DFT results

AlMgCaNaSi4O12 (110) (C2); r2SCAN meta-GGA; surface energy 1.09 J m⁻²
CdIrFe3 (Pmma); r2SCAN meta-GGA; atomic volume 14.3 A^3/atom
palmierite-type Ba3Nb2O8 (R-3m); HSE06 hybrid DFT; calculated energy gap 6.14 eV
Co2FeB (Pnma); r2SCAN meta-GGA; shear modulus 112 GPa; tensile modulus 290 GPa
MoNi2Se5 (P-3); r2SCAN+rVV10; calculated energy gap 0.00 eV
Mn3CrTiHf (R3m); r2SCAN meta-GGA; formation energy from the elements -0.13 eV per atom
BaMgCo4P4 (P4/mmm); r2SCAN+rVV10; shear modulus 64 GPa; tensile modulus 161 GPa
ScTiPt2 (Cmcm); r2SCAN meta-GGA; total magnetic moment per atom 0.00 μ_B/atom
Pd2TlO3 (R-3m); r2SCAN meta-GGA; total magnetic moment per atom 0.00 μ_B/atom
IrFeV2 (P4/nmm); r2SCAN meta-GGA (remark: the magnetic order is undecided); total magnetic moment per atom 0.00 μ_B/atom
NiCo4 (P2_13), double counting: fixed, bands: r2scan, kelvin: 600; r2SCAN+DMFT at 600 K with a fixed double counting; DMFT magnetic-ion character of the band-edge states (lesser of the two edge values, 0 if there is no gap or a broad band defines it) 0.00 %; average long-lived magnetic moment of the Co atoms from DMFT 0.76 μB
Sn2Pb2RbCs3 (Cc); HSE06 hybrid DFT; calculated energy gap 1.13 eV